Relaxed structures from a DFT study of the As vacancy at the perfect screw dislocation in GaAs (F-43m)

They can include metastable forms and reference structures, such as a clean host or a free molecule. Learned potentials proposed many of the starting structures, and made any amorphous part.

The defect in the dipole's cell (As287Ga288), relaxed in r2SCAN:
575
Lattice="21.2493 -19.6576 2.0034 20.655 19.6576 -2.0062 0 0 16.0337" pbc="T T T"
Ga 30.112 10.236 -0.969
As 13.841 9.348 -0.76
As 27.787 9.452 -0.76
Ga 13.838 6.893 -0.686
As 25.486 6.172 -0.575
Ga 16.156 10.182 -0.603
Ga 23.13 10.259 -0.573
As 16.149 12.638 -0.564
Ga 25.43 13.558 -0.593
As 18.517 6.126 -0.513
Ga 20.829 6.964 -0.496
As 20.814 9.421 -0.535
As 23.114 12.717 -0.507
Ga 18.458 13.479 -0.473
Ga 18.55 3.673 -0.369
As 18.427 15.933 -0.318
Ga 20.725 16.786 -0.29
Ga 40.676 0.399 0.034
As 20.629 19.235 -0.023
Ga 33.266 0.299 0.123
Ga 5.773 0.483 0.116
As 25.738 -3.636 0.372
Ga 14.125 -2.95 0.38
As 5.679 2.923 0.387
Ga 28.055 -2.769 0.486
Ga 30.602 0.456 0.456
Ga 35.949 3.613 0.466
Ga 7.997 3.695 0.619
As 11.854 -3.876 0.695
As 33.64 2.774 0.676
As 8.006 6.162 0.729
As 30.405 -6.942 0.827
Ga 11.813 -6.292 0.776
Ga 31.299 6.96 0.909
As 10.334 9.402 0.973
As 31.295 9.419 0.987
As 9.461 -6.965 1.123
Ga 10.327 6.94 1.055
Ga 32.71 -6.126 1.17
Ga 29.003 3.772 1.233
As 28.967 6.211 1.193
Ga 12.662 10.186 1.191
As 32.685 -3.6 1.258
As 12.728 2.786 1.325
Ga 26.624 10.276 1.284
As 15.02 6.093 1.364
Ga 24.318 6.992 1.435
As 17.325 9.381 1.418
As 24.303 9.45 1.414
As 26.617 12.74 1.362
Ga 14.978 13.466 1.423
Ga 7.035 -2.766 1.531
Ga 15.033 3.635 1.513
As 22.002 6.156 1.514
Ga 17.336 6.924 1.468
Ga 19.639 10.218 1.47
As 19.622 12.674 1.525
Ga 21.932 13.515 1.522
As 4.733 -3.639 1.588
Ga 35.034 -2.863 1.584
As 26.703 2.894 1.552
Ga 22.031 3.699 1.649
As 10.71 -0.563 1.662
As 19.725 2.854 1.67
As 21.89 15.969 1.686
Ga 26.768 0.424 1.824
As 24.454 -0.387 1.944
As 34.835 -0.428 1.943
Ga 12.947 0.372 1.916
As 17.519 -0.447 2.015
Ga 2.256 0.437 2.01
Ga 19.817 0.406 1.956
Ga 37.172 0.387 2.034
As 6.945 -0.331 2.099
As 19.982 -16.808 2.306
Ga 22.289 -15.956 2.313
As 22.219 -3.681 2.275
Ga 17.578 -2.898 2.268
Ga 24.524 -2.827 2.306
As 22.275 -13.5 2.448
As 19.932 -6.981 2.438
Ga 22.244 -6.136 2.438
As 15.276 -3.744 2.401
As 37.156 2.827 2.416
Ga 4.521 3.729 2.408
Ga 17.618 -12.74 2.503
Ga 24.587 -12.662 2.516
As 17.622 -10.279 2.548
As 24.591 -10.203 2.543
Ga 19.935 -9.439 2.493
Ga 15.284 -6.199 2.539
As 15.303 -13.576 2.61
As 26.915 -6.904 2.597
As 29.275 -3.632 2.603
Ga 10.61 -2.909 2.614
Ga 26.905 -9.36 2.673
As 9.171 3.012 2.722
Ga 12.969 -9.47 2.766
As 12.972 -7.019 2.777
Ga 29.246 -6.098 2.78
Ga 32.487 3.682 2.757
As 32.476 6.138 2.863
Ga 30.073 0.625 3.005
Ga 30.116 10.253 3.041
Ga 9.066 0.607 3.07
As 11.522 6.108 3.128
As 33.915 -7.014 3.178
Ga 8.289 -6.096 3.19
Ga 11.522 3.641 3.224
Ga 27.801 6.995 3.248
As 13.831 9.382 3.249
As 30.14 3.038 3.252
Ga 13.841 6.92 3.323
As 27.792 9.456 3.257
As 8.311 -3.624 3.366
Ga 31.551 -2.872 3.351
As 25.484 6.178 3.431
Ga 16.151 10.195 3.404
Ga 23.126 10.252 3.435
As 16.139 12.651 3.442
Ga 25.425 13.548 3.408
Ga 25.515 3.72 3.54
As 18.509 6.116 3.495
Ga 20.824 6.957 3.51
As 20.811 9.414 3.473
As 23.11 12.709 3.5
Ga 18.451 13.487 3.537
As 36.207 -3.738 3.567
As 16.224 2.814 3.577
Ga 18.538 3.659 3.639
Ga 38.509 -2.896 3.704
Ga 3.535 -2.833 3.653
As 23.205 2.887 3.669
As 18.415 15.942 3.694
Ga 20.715 16.792 3.725
As 27.938 -0.337 3.887
Ga 23.291 0.438 3.923
As 3.368 -0.394 3.998
As 20.999 -0.417 3.972
As 38.427 -0.447 3.972
Ga 16.275 0.375 3.959
Ga 40.722 0.402 4.017
As 20.615 19.24 4.012
As 13.944 -0.477 4.066
Ga 5.638 0.439 4.079
Ga 33.915 0.367 4.113
Ga 21.049 -2.867 4.248
As 23.465 -16.772 4.293
Ga 18.811 -15.996 4.345
As 18.747 -3.719 4.285
Ga 18.768 -6.174 4.436
As 25.702 -3.636 4.377
Ga 14.081 -2.922 4.387
Ga 28.008 -2.77 4.443
As 31.682 -0.559 4.38
As 5.699 2.907 4.396
As 18.796 -13.538 4.485
As 25.755 -13.475 4.527
Ga 21.108 -12.696 4.462
As 21.105 -10.238 4.499
Ga 23.419 -9.397 4.531
As 16.459 -7.012 4.529
As 23.415 -6.939 4.468
Ga 35.971 3.638 4.482
Ga 16.461 -9.468 4.569
Ga 25.73 -6.095 4.556
Ga 14.146 -12.747 4.658
Ga 28.069 -12.656 4.695
As 14.149 -10.296 4.722
As 28.074 -10.204 4.699
As 11.745 -3.655 4.68
As 33.671 2.793 4.663
Ga 7.989 3.831 4.679
As 30.413 -6.973 4.841
Ga 11.761 -6.141 4.777
As 7.983 6.252 4.753
Ga 30.401 -9.426 4.927
Ga 31.287 6.958 4.924
As 10.337 9.406 4.983
As 31.289 9.417 4.995
As 9.452 -6.94 5.139
Ga 10.33 6.951 5.063
Ga 32.761 -6.289 5.184
As 32.807 -3.874 5.246
As 28.964 6.181 5.232
Ga 12.665 10.178 5.236
Ga 28.957 3.72 5.334
Ga 26.612 10.283 5.29
As 12.722 2.737 5.365
As 15.014 6.077 5.369
Ga 24.311 6.987 5.445
As 17.322 9.38 5.424
As 24.299 9.446 5.422
As 26.602 12.738 5.373
Ga 7.052 -2.807 5.507
Ga 15.033 3.611 5.53
As 21.997 6.154 5.521
Ga 17.332 6.919 5.477
Ga 19.639 10.218 5.478
As 19.623 12.677 5.532
Ga 14.978 13.448 5.45
Ga 21.936 13.519 5.529
As 4.737 -3.655 5.59
Ga 35.072 -2.945 5.6
As 26.649 2.919 5.573
Ga 9.028 0.555 5.679
As 19.723 2.853 5.674
Ga 22.029 3.699 5.654
As 21.895 15.976 5.693
Ga 26.735 0.476 5.844
Ga 19.805 0.403 5.926
As 17.516 -0.455 5.96
As 35.128 -0.504 6
As 6.816 -0.387 6.033
As 24.434 -0.381 5.968
Ga 12.856 0.332 6.131
Ga 2.256 0.436 6.06
Ga 37.367 0.376 6.056
As 19.996 -16.808 6.311
Ga 22.297 -15.961 6.318
As 22.21 -3.681 6.29
Ga 17.568 -2.904 6.262
Ga 24.512 -2.824 6.322
Ga 22.241 -6.137 6.449
As 15.267 -3.753 6.381
As 37.186 2.813 6.413
Ga 4.519 3.726 6.392
As 22.281 -13.505 6.455
Ga 17.627 -12.73 6.514
Ga 24.591 -12.665 6.526
Ga 19.937 -9.435 6.505
As 19.93 -6.978 6.452
Ga 15.281 -6.208 6.535
As 15.315 -13.56 6.628
As 17.624 -10.272 6.562
As 24.586 -10.211 6.551
As 26.898 -6.934 6.596
As 29.225 -3.662 6.567
Ga 12.963 -9.472 6.742
Ga 26.904 -9.39 6.674
As 12.962 -7.017 6.724
As 9.164 2.87 6.654
Ga 29.217 -6.116 6.767
Ga 10.609 -3.01 6.829
Ga 32.438 3.637 6.789
As 31.646 -0.601 6.944
As 32.461 6.107 6.863
Ga 31.566 -3.028 7.141
As 10.697 -0.584 7.084
As 11.506 6.101 7.133
Ga 30.111 10.243 7.054
As 33.915 -7.032 7.247
Ga 8.269 -6.103 7.212
Ga 11.477 3.639 7.201
Ga 27.78 7.026 7.248
As 30.12 2.879 7.3
Ga 13.839 6.89 7.333
As 13.841 9.344 7.261
As 27.78 9.472 7.261
As 8.269 -3.646 7.405
As 25.474 6.183 7.445
Ga 16.154 10.183 7.418
Ga 23.131 10.256 7.445
Ga 25.431 13.553 7.425
As 18.519 6.124 7.505
Ga 20.833 6.961 7.522
As 20.815 9.418 7.482
As 16.144 12.639 7.461
As 23.114 12.715 7.51
Ga 18.453 13.48 7.549
As 36.209 -3.761 7.613
As 16.251 2.819 7.595
Ga 25.494 3.727 7.586
Ga 38.502 -2.905 7.731
Ga 3.546 -2.827 7.658
As 23.187 2.888 7.684
Ga 18.554 3.67 7.65
As 18.415 15.934 7.712
Ga 20.714 16.786 7.736
As 27.766 -0.4 7.928
Ga 33.786 0.311 7.928
Ga 23.232 0.438 7.928
As 3.456 -0.383 8.023
As 20.939 -0.418 7.981
Ga 16.445 0.383 7.966
As 20.608 19.232 8.031
As 14.198 -0.499 8.055
As 38.43 -0.462 8.06
Ga 40.708 0.398 8.066
Ga 5.764 0.481 8.139
As 23.461 -16.77 8.309
As 18.726 -3.717 8.293
Ga 21.028 -2.867 8.256
Ga 29.963 0.572 8.266
Ga 18.826 -15.989 8.353
Ga 18.754 -6.173 8.446
As 25.688 -3.662 8.38
Ga 14.128 -2.95 8.398
As 5.675 2.921 8.407
As 18.804 -13.536 8.492
As 25.756 -13.476 8.539
Ga 21.112 -12.698 8.468
As 21.105 -10.242 8.507
Ga 23.417 -9.405 8.54
As 16.442 -7.01 8.54
As 23.407 -6.951 8.477
Ga 27.998 -2.82 8.456
Ga 35.964 3.604 8.469
Ga 16.447 -9.468 8.58
Ga 25.72 -6.114 8.558
As 33.66 2.734 8.643
Ga 7.994 3.693 8.638
Ga 14.129 -12.743 8.668
Ga 28.064 -12.637 8.739
As 14.126 -10.278 8.73
As 28.071 -10.19 8.724
As 11.856 -3.874 8.712
As 8.003 6.159 8.747
As 30.399 -6.962 8.837
Ga 11.814 -6.29 8.795
Ga 30.404 -9.42 8.936
Ga 31.295 6.955 8.931
As 10.332 9.398 8.99
As 31.295 9.416 9.006
As 9.461 -6.959 9.142
Ga 10.325 6.937 9.074
Ga 32.708 -6.168 9.191
As 28.95 6.25 9.226
Ga 12.662 10.173 9.219
As 32.702 -3.705 9.256
As 12.729 2.786 9.344
Ga 28.97 3.825 9.293
Ga 26.623 10.276 9.313
As 15.02 6.092 9.384
As 17.326 9.379 9.437
As 24.303 9.45 9.436
As 26.618 12.74 9.384
Ga 7.034 -2.767 9.549
Ga 15.036 3.634 9.532
As 22.004 6.153 9.538
Ga 17.337 6.922 9.486
Ga 24.318 6.992 9.464
Ga 19.64 10.217 9.488
As 19.622 12.672 9.544
Ga 14.968 13.466 9.452
Ga 21.932 13.513 9.54
As 4.733 -3.642 9.607
Ga 35.014 -2.918 9.603
As 26.676 2.906 9.575
As 10.712 -0.562 9.678
As 19.728 2.852 9.695
Ga 22.035 3.696 9.681
As 21.887 15.966 9.705
Ga 12.95 0.372 9.934
Ga 26.609 0.44 9.887
As 34.85 -0.491 9.995
As 17.523 -0.447 10.041
As 24.344 -0.397 9.983
Ga 2.241 0.433 10.046
Ga 19.823 0.405 9.991
As 6.944 -0.332 10.118
Ga 37.167 0.36 10.064
As 19.992 -16.808 10.327
Ga 22.294 -15.956 10.334
As 22.197 -3.691 10.294
Ga 17.58 -2.9 10.29
Ga 24.497 -2.837 10.322
As 15.276 -3.745 10.42
As 37.145 2.806 10.429
Ga 4.518 3.727 10.429
As 22.276 -13.502 10.467
Ga 17.618 -12.744 10.518
Ga 24.587 -12.666 10.535
Ga 19.931 -9.444 10.511
As 19.923 -6.987 10.457
Ga 22.232 -6.144 10.456
As 15.305 -13.584 10.622
As 17.618 -10.284 10.566
As 24.586 -10.209 10.56
As 26.902 -6.916 10.606
Ga 15.284 -6.201 10.559
As 29.251 -3.647 10.557
Ga 10.612 -2.908 10.632
Ga 26.899 -9.368 10.688
As 9.17 3.013 10.739
Ga 12.969 -9.472 10.785
As 12.973 -7.021 10.795
Ga 29.226 -6.102 10.772
Ga 30.132 0.546 10.789
Ga 32.477 3.634 10.782
As 32.481 6.103 10.864
Ga 9.067 0.608 11.085
As 11.522 6.108 11.146
Ga 30.117 10.251 11.061
As 33.914 -7.034 11.2
Ga 8.289 -6.095 11.21
Ga 31.533 -2.806 11.217
As 30.145 2.96 11.225
Ga 11.522 3.641 11.243
Ga 13.841 6.918 11.345
Ga 27.805 6.991 11.297
As 13.831 9.38 11.274
As 27.794 9.454 11.288
As 8.312 -3.624 11.383
Ga 16.151 10.193 11.423
Ga 25.426 13.547 11.427
As 18.51 6.114 11.514
As 25.487 6.177 11.462
Ga 20.825 6.956 11.531
As 20.811 9.412 11.491
Ga 23.126 10.251 11.455
As 16.138 12.65 11.463
As 23.112 12.707 11.517
As 36.18 -3.738 11.612
As 16.226 2.813 11.597
Ga 25.529 3.718 11.583
Ga 18.449 13.488 11.555
Ga 38.478 -2.896 11.733
Ga 3.533 -2.836 11.671
As 23.217 2.886 11.705
Ga 18.54 3.657 11.662
As 18.406 15.942 11.712
Ga 20.708 16.79 11.743
As 27.946 -0.305 11.832
As 3.369 -0.397 12.021
As 21.005 -0.416 12.022
Ga 16.277 0.374 11.982
Ga 23.3 0.438 12.001
As 20.602 19.238 12.031
As 13.946 -0.478 12.085
As 38.334 -0.455 12.056
Ga 33.688 0.265 12.133
Ga 5.638 0.439 12.099
Ga 40.652 0.392 12.068
As 23.461 -16.774 12.317
As 18.75 -3.72 12.308
Ga 21.053 -2.867 12.277
As 31.474 -0.668 12.347
Ga 18.799 -16.005 12.36
As 25.695 -3.638 12.385
Ga 14.082 -2.922 12.406
Ga 27.981 -2.728 12.361
As 5.699 2.907 12.415
As 18.791 -13.546 12.502
As 25.753 -13.476 12.546
Ga 21.103 -12.7 12.48
As 21.102 -10.242 12.517
Ga 23.417 -9.4 12.548
As 16.458 -7.016 12.548
As 23.413 -6.941 12.485
Ga 18.768 -6.176 12.457
Ga 35.936 3.607 12.493
Ga 16.458 -9.473 12.588
Ga 25.728 -6.096 12.563
Ga 14.144 -12.761 12.672
Ga 28.068 -12.656 12.713
As 14.148 -10.306 12.738
As 28.072 -10.203 12.714
As 11.746 -3.656 12.698
As 33.644 2.738 12.685
Ga 7.99 3.833 12.697
As 30.408 -6.965 12.844
Ga 11.761 -6.142 12.794
As 7.983 6.255 12.77
Ga 30.398 -9.42 12.94
Ga 31.296 6.941 12.93
As 10.336 9.415 12.997
As 31.293 9.404 13.007
Ga 10.331 6.956 13.079
As 9.453 -6.941 13.157
Ga 32.756 -6.279 13.193
As 32.79 -3.847 13.174
As 28.992 6.12 13.252
Ga 12.66 10.191 13.256
Ga 26.613 10.283 13.314
As 12.721 2.736 13.381
Ga 29.029 3.631 13.351
As 15.014 6.075 13.388
As 17.324 9.377 13.44
As 24.299 9.445 13.443
As 26.602 12.738 13.393
Ga 7.054 -2.808 13.522
Ga 15.031 3.61 13.547
As 21.998 6.155 13.543
Ga 17.331 6.918 13.493
Ga 24.313 6.987 13.469
Ga 19.639 10.217 13.494
As 19.626 12.675 13.545
Ga 14.977 13.457 13.466
Ga 21.939 13.519 13.544
As 4.74 -3.656 13.606
Ga 35.024 -2.905 13.641
As 26.698 2.896 13.601
Ga 9.032 0.555 13.692
As 19.726 2.853 13.697
Ga 22.034 3.701 13.68
As 21.901 15.975 13.703
Ga 26.905 0.453 13.91
As 17.517 -0.455 13.985
As 6.822 -0.388 14.048
As 24.546 -0.369 14.02
Ga 19.805 0.403 13.962
As 34.824 -0.501 14.142
Ga 12.853 0.331 14.148
Ga 37.135 0.342 14.132
Ga 2.247 0.436 14.076
As 19.973 -16.814 14.334
Ga 22.282 -15.967 14.338
As 22.234 -3.673 14.313
Ga 17.57 -2.904 14.283
Ga 24.543 -2.812 14.349
As 15.269 -3.754 14.4
As 37.136 2.798 14.442
Ga 4.517 3.728 14.408
As 22.275 -13.508 14.474
Ga 17.616 -12.741 14.53
Ga 24.588 -12.664 14.544
Ga 19.936 -9.437 14.523
As 19.936 -6.977 14.471
Ga 22.249 -6.131 14.469
As 15.305 -13.581 14.642
As 17.623 -10.279 14.58
As 24.588 -10.207 14.568
As 26.903 -6.922 14.611
Ga 15.281 -6.209 14.553
As 29.175 -3.636 14.567
Ga 26.908 -9.384 14.691
As 12.963 -7.021 14.741
As 9.165 2.87 14.67
Ga 12.964 -9.477 14.757
Ga 29.229 -6.116 14.781
Ga 10.608 -3.011 14.845
Ga 32.459 3.66 14.812
As 32.474 6.122 14.878
Ga 31.519 -3.26 15.104
As 10.695 -0.585 15.1
As 11.506 6.103 15.147
Ga 8.269 -6.104 15.229
Ga 11.477 3.641 15.217
As 33.909 -7.01 15.262
As 30.213 2.753 15.329
Ga 27.799 6.999 15.252
As 8.269 -3.647 15.422
As 36.194 -3.75 15.628
As 16.248 2.819 15.61
Ga 25.519 3.714 15.596
Ga 38.491 -2.904 15.748
Ga 3.55 -2.826 15.671
As 23.205 2.885 15.699
As 3.466 -0.382 16.028
As 20.974 -0.412 16.001
As 28.169 -0.353 15.983
Ga 16.436 0.383 15.982
Ga 23.284 0.434 15.95
As 14.192 -0.5 16.071
As 38.384 -0.459 16.057
As 23.457 -16.769 16.325
As 18.737 -3.712 16.31
Ga 21.042 -2.861 16.274
Ga 18.79 -16.008 16.372
As 18.791 -13.548 16.51
Ga 21.103 -12.702 16.485
As 21.108 -10.242 16.524
As 23.425 -6.938 16.494
Ga 18.76 -6.168 16.462
As 25.758 -13.472 16.556
Ga 16.451 -9.463 16.596
Ga 23.422 -9.397 16.558
As 16.448 -7.006 16.556
Ga 25.743 -6.094 16.58
Ga 14.137 -12.736 16.682
As 14.131 -10.273 16.746
As 28.076 -10.18 16.741
Ga 28.067 -12.631 16.756
Ga 30.411 -9.41 16.954
